DFT results

crystal; space group; theory; result
rhombohedral scandium titanium nitride ScTiN₂; R-3m, #166; DFT-r2SCAN; "electron-phonon resistivity at 300 K along the direction of highest conductivity 14.61 μΩ-cm; ratio of the largest to the smallest principal resistivity 1.07; ρph(77 K) from Ziman's formula with r2SCAN 0.74 μΩ-cm; temperature coefficient of resistivity (TCR) due to electron-phonon scattering at 300 K, calculated with r2SCAN 0.489 % per K; Drude relaxation time at 300 K (r2SCAN) 9.7 fs; intraband plasma energy at the r2SCAN level 5.74 eV"
AlB2-type NbB₂; -; DFT-r2SCAN; "electron-phonon resistivity at 300 K along the direction of highest conductivity 9.90 μΩ-cm; ratio of the largest to the smallest principal resistivity 1.01; ρph(77 K) from Ziman's formula with r2SCAN 0.94 μΩ-cm; temperature coefficient of resistivity (TCR) due to electron-phonon scattering at 300 K, calculated with r2SCAN 0.437 % per K; Drude relaxation time at 300 K (r2SCAN) 6.6 fs; intraband plasma energy at the r2SCAN level 8.66 eV"
cubic Pd-Cu-Zn compound Pd₂CuZn; Fm-3m, #225; DFT-PBEsol; "electron-phonon resistivity at 300 K along the direction of highest conductivity 2.63 μΩ-cm; ratio of the largest to the smallest principal resistivity 1.00; electron-phonon resistivity at 77 K in the Ziman approximation 0.46 μΩ-cm; relative temperature coefficient of the electron-phonon resistivity, d(ln ρ)/dT, at 300 K 0.355 % per K; Drude relaxation time at 300 K 55.8 fs; plasma frequency (PBEsol) 5.77 eV"
NaSr2N; P-3m1; DFT-PBEsol; "electron-phonon resistivity at 300 K along the direction of highest conductivity 8.72 μΩ-cm; ratio of the largest to the smallest principal resistivity 18.20; electron-phonon resistivity at 77 K in the Ziman approximation 2.25 μΩ-cm; relative temperature coefficient of the electron-phonon resistivity, d(ln ρ)/dT, at 300 K 0.36 % per K; Drude relaxation time at 300 K 34.2 fs; plasma frequency (PBEsol) 3.35 eV"
tetragonal ThSbSe; P4/nmm, #129; DFT-r2SCAN; electron-phonon resistivity at 300 K along the direction of highest conductivity 14.39 μΩ-cm
tetragonal ThGeSe; I4/mmm, #139; DFT-PBEsol; "electron-phonon resistivity at 300 K along the direction of highest conductivity 20.70 μΩ-cm; ratio of the largest to the smallest principal resistivity 4.50; electron-phonon resistivity at 77 K in the Ziman approximation 5.79 μΩ-cm; relative temperature coefficient of the electron-phonon resistivity, d(ln ρ)/dT, at 300 K 0.34 % per K; Drude relaxation time at 300 K 10.7 fs; plasma frequency (PBEsol) 4.04 eV"
Ba3Al2Ge2; Immm; DFT-r2SCAN; "electron-phonon resistivity at 300 K along the direction of highest conductivity 50.78 μΩ-cm; ratio of the largest to the smallest principal resistivity 21.43; ρph(77 K) from Ziman's formula with r2SCAN 18.34 μΩ-cm; temperature coefficient of resistivity (TCR) due to electron-phonon scattering at 300 K, calculated with r2SCAN 0.355 % per K; Drude relaxation time at 300 K (r2SCAN) 11.3 fs; intraband plasma energy at the r2SCAN level 2.07 eV"
tetragonal rubidium beryllium antimonide RbBe₂Sb₂; I4/mmm, #139; DFT-PBEsol; "electron-phonon resistivity at 300 K along the direction of highest conductivity 22.87 μΩ-cm; ratio of the largest to the smallest principal resistivity 235.09; electron-phonon resistivity at 77 K in the Ziman approximation 6.81 μΩ-cm; relative temperature coefficient of the electron-phonon resistivity, d(ln ρ)/dT, at 300 K 0.37 % per K; Drude relaxation time at 300 K 7.1 fs; plasma frequency (PBEsol) 4.48 eV"
MgPt2Cd; P4/mmm; DFT-r2SCAN; electron-phonon resistivity at 300 K along the direction of highest conductivity 3.10 μΩ-cm
tetragonal Ni-Zn compound Ni₂Zn₃; P4/m, #83; DFT-PBEsol; "electron-phonon resistivity at 300 K along the direction of highest conductivity 4.72 μΩ-cm; ratio of the largest to the smallest principal resistivity 2.36; electron-phonon resistivity at 77 K in the Ziman approximation 1.20 μΩ-cm; relative temperature coefficient of the electron-phonon resistivity, d(ln ρ)/dT, at 300 K 0.361 % per K; Drude relaxation time at 300 K 18.7 fs; plasma frequency (PBEsol) 5.84 eV"
KNb4O6; P4/mmm; DFT-r2SCAN; electron-phonon resistivity at 300 K along the direction of highest conductivity 53.27 μΩ-cm
rhombohedral hafnium zirconium nitride HfZr₂N₃; R-3m, #166; DFT-PBEsol; "electron-phonon resistivity at 300 K along the direction of highest conductivity 14.49 μΩ-cm; ratio of the largest to the smallest principal resistivity 2.97; electron-phonon resistivity at 77 K in the Ziman approximation 2.12 μΩ-cm; relative temperature coefficient of the electron-phonon resistivity, d(ln ρ)/dT, at 300 K 0.45 % per K; Drude relaxation time at 300 K 8.9 fs; plasma frequency (PBEsol) 4.60 eV"